First-principles data

Calculations on Ba5Nb4O15 (P-3m1) with r²SCAN+rVV10 yield a mean refractive index change per unit pressure of 3.59 10⁻³ per GPa, a largest stress-optical coefficient of 5.64 per TPa, a maximum M$_{2}$ (longitudinal acoustic mode) of 1.51 10⁻¹⁵ s³/kg and a maximum Brillouin figure of merit n⁷p²/(ρv) of 103 10⁻⁹ m² s/kg. With r²SCAN+rVV10, we obtain for NaZnPS4 (I-4) a mean refractive index change per unit pressure of 18.90 10⁻³ per GPa, a maximum M$_{2}$ (longitudinal acoustic mode) of 26.09 10⁻¹⁵ s³/kg and a maximum Brillouin figure of merit n⁷p²/(ρv) of 748.6 10⁻⁹ m² s/kg. With r²SCAN+rVV10, we obtain for TeO$_{2}$ (P2$_{1}$2$_{1}$2$_{1}$, No. 19) a mean refractive index change per unit pressure of 20.86 10⁻³ per GPa, a maximum M$_{2}$ (longitudinal acoustic mode) of 56.41 10⁻¹⁵ s³/kg and a maximum Brillouin figure of merit n⁷p²/(ρv) of 1063 10⁻⁹ m² s/kg. Calculations on Rb$_{2}$HfSe$_{3}$ (C2/c, No. 15) with r²SCAN+rVV10 yield a mean refractive index change per unit pressure of 39.17 10⁻³ per GPa, a maximum M$_{2}$ (longitudinal acoustic mode) of 169.7 10⁻¹⁵ s³/kg and a maximum Brillouin figure of merit n⁷p²/(ρv) of 1319.4 10⁻⁹ m² s/kg. With r²SCAN+rVV10, we obtain for BaBr$_{2}$F (Cmce, No. 64) a mean refractive index change per unit pressure of 29.63 10⁻³ per GPa, a largest stress-optical coefficient of 48.33 per TPa, a maximum M$_{2}$ (longitudinal acoustic mode) of 146.6 10⁻¹⁵ s³/kg and a maximum Brillouin figure of merit n⁷p²/(ρv) of 1799 10⁻⁹ m² s/kg. With r²SCAN+rVV10, we obtain for Sr$_{2}$H$_{3}$I (P$\bar{3}$m1, No. 164) a mean refractive index change per unit pressure of 14.97 10⁻³ per GPa, a largest stress-optical coefficient of 14.84 per TPa, a maximum M$_{2}$ (longitudinal acoustic mode) of 10.81 10⁻¹⁵ s³/kg and a maximum Brillouin figure of merit n⁷p²/(ρv) of 293 10⁻⁹ m² s/kg. With GGA-PBEsol, we obtain for Li$_{2}$SnGeS$_{4}$ (Cm, No. 8) a mean refractive index change per unit pressure of 115.35 10⁻³ per GPa, a largest stress-optical coefficient of 163.86 per TPa, a maximum M$_{2}$ (longitudinal acoustic mode) of 859.83 10⁻¹⁵ s³/kg and a maximum Brillouin figure of merit n⁷p²/(ρv) of 11389.3 10⁻⁹ m² s/kg. Calculations on AuCs₃Te₂ (R-3c, #167) with r2SCAN meta-GGA yield a mean refractive index change per unit pressure of 51.84 10⁻³ per GPa, a maximum M$_{2}$ (longitudinal acoustic mode) of 176.4 10⁻¹⁵ s³/kg and a maximum Brillouin figure of merit n⁷p²/(ρv) of 768.1 10⁻⁹ m² s/kg. Calculations on perovskite SrSnO$_{3}$ (Pnma, No. 62) with r2SCAN meta-GGA yield a mean refractive index change per unit pressure of -4.19 10⁻³ per GPa, a largest stress-optical coefficient of 3.53 per TPa, a maximum M$_{2}$ (longitudinal acoustic mode) of 2.42 10⁻¹⁵ s³/kg and a maximum Brillouin figure of merit n⁷p²/(ρv) of 61.8 10⁻⁹ m² s/kg. With r²SCAN+rVV10, we obtain for cubic ZrO$_{2}$ a mean refractive index change per unit pressure of -0.84 10⁻³ per GPa, a largest stress-optical coefficient of 4.7 per TPa, a maximum M$_{2}$ (longitudinal acoustic mode) of 0.96 10⁻¹⁵ s³/kg and a maximum Brillouin figure of merit n⁷p²/(ρv) of 103.4 10⁻⁹ m² s/kg. With r2SCAN meta-GGA, we obtain for LiCuI$_{2}$ (I$\bar{4}$2d, No. 122) a mean refractive index change per unit pressure of 22.94 10⁻³ per GPa, a largest stress-optical coefficient of 42 per TPa and a maximum M$_{2}$ (longitudinal acoustic mode) of 25.78 10⁻¹⁵ s³/kg. With r²SCAN+rVV10, we obtain for SrHBr (P4/nmm) a mean refractive index change per unit pressure of 13.32 10⁻³ per GPa, a largest stress-optical coefficient of 3.05 per TPa, a maximum M$_{2}$ (longitudinal acoustic mode) of 10 10⁻¹⁵ s³/kg and a maximum Brillouin figure of merit n⁷p²/(ρv) of 156.5 10⁻⁹ m² s/kg. With r2SCAN meta-GGA, we obtain for Rb2TlIBr2 (P-3m1) a mean refractive index change per unit pressure of 43.92 10⁻³ per GPa, a largest stress-optical coefficient of 141.73 per TPa and a maximum M$_{2}$ (longitudinal acoustic mode) of 270.9 10⁻¹⁵ s³/kg. Calculations on NbV$_{2}$O$_{6}$(PO$_{4}$) (P4/n, No. 85) with r²SCAN+rVV10 yield a mean refractive index change per unit pressure of 21.78 10⁻³ per GPa, a largest stress-optical coefficient of 10.42 per TPa, a maximum M$_{2}$ (longitudinal acoustic mode) of 39.3 10⁻¹⁵ s³/kg and a maximum Brillouin figure of merit n⁷p²/(ρv) of 1102.5 10⁻⁹ m² s/kg. Calculations on Pb2GeCl6 (P21/c) with r²SCAN+rVV10 yield a mean refractive index change per unit pressure of 54.62 10⁻³ per GPa, a largest stress-optical coefficient of 37.44 per TPa, a maximum M$_{2}$ (longitudinal acoustic mode) of 154.51 10⁻¹⁵ s³/kg and a maximum Brillouin figure of merit n⁷p²/(ρv) of 1232 10⁻⁹ m² s/kg. Calculations on cubic perovskite CsCaI$_{3}$ with r2SCAN meta-GGA yield a mean refractive index change per unit pressure of 33.52 10⁻³ per GPa, a largest stress-optical coefficient of 5.32 per TPa and a maximum M$_{2}$ (longitudinal acoustic mode) of 20.5 10⁻¹⁵ s³/kg. With r²SCAN+rVV10, we obtain for Zn$_{2}$VN$_{3}$ (Cmc2$_{1}$, No. 36) a mean refractive index change per unit pressure of 0.79 10⁻³ per GPa, a largest stress-optical coefficient of 11.24 per TPa, a maximum M$_{2}$ (longitudinal acoustic mode) of 1.85 10⁻¹⁵ s³/kg and a maximum Brillouin figure of merit n⁷p²/(ρv) of 265 10⁻⁹ m² s/kg. Calculations on Tl$_{3}$ScCl$_{6}$ (P2$_{1}$/c, No. 14) with r2SCAN meta-GGA yield a mean refractive index change per unit pressure of 55.73 10⁻³ per GPa, a largest stress-optical coefficient of 38.04 per TPa, a maximum M$_{2}$ (longitudinal acoustic mode) of 124.53 10⁻¹⁵ s³/kg and a maximum Brillouin figure of merit n⁷p²/(ρv) of 924.8 10⁻⁹ m² s/kg. Calculations on Cs$_{2}$GeTe$_{2}$S (C2/m, No. 12) with r²SCAN+rVV10 yield a mean refractive index change per unit pressure of 100.94 10⁻³ per GPa, a largest stress-optical coefficient of 102.2 per TPa, a maximum M$_{2}$ (longitudinal acoustic mode) of 454.89 10⁻¹⁵ s³/kg and a maximum Brillouin figure of merit n⁷p²/(ρv) of 1313 10⁻⁹ m² s/kg. With r2SCAN meta-GGA, we obtain for antifluorite Na$_{2}$Se (Fm$\bar{3}$m, No. 225) a mean refractive index change per unit pressure of 0.55 10⁻³ per GPa, a largest stress-optical coefficient of 8.04 per TPa and a maximum M$_{2}$ (longitudinal acoustic mode) of 0.50 10⁻¹⁵ s³/kg. With r²SCAN+rVV10, we obtain for Cs2P2S6 (Immm) a mean refractive index change per unit pressure of 92.44 10⁻³ per GPa, a largest stress-optical coefficient of 44.8 per TPa, a maximum M$_{2}$ (longitudinal acoustic mode) of 173.13 10⁻¹⁵ s³/kg and a maximum Brillouin figure of merit n⁷p²/(ρv) of 1786 10⁻⁹ m² s/kg. Calculations on K$_{2}$ZnSiSe$_{4}$ (I$\bar{4}$2m, No. 121) with r2SCAN meta-GGA yield a mean refractive index change per unit pressure of 30.70 10⁻³ per GPa, a largest stress-optical coefficient of 22.03 per TPa and a maximum M$_{2}$ (longitudinal acoustic mode) of 32.5 10⁻¹⁵ s³/kg. With r2SCAN meta-GGA, we obtain for chalcopyrite LiAlTe$_{2}$ a mean refractive index change per unit pressure of 14.65 10⁻³ per GPa, a largest stress-optical coefficient of 39.2 per TPa and a maximum M$_{2}$ (longitudinal acoustic mode) of 11.06 10⁻¹⁵ s³/kg. With r²SCAN+rVV10, we obtain for Rb6CdBr8F32 (P422) a mean refractive index change per unit pressure of 23.02 10⁻³ per GPa, a maximum M$_{2}$ (longitudinal acoustic mode) of 33.38 10⁻¹⁵ s³/kg and a maximum Brillouin figure of merit n⁷p²/(ρv) of 304.6 10⁻⁹ m² s/kg.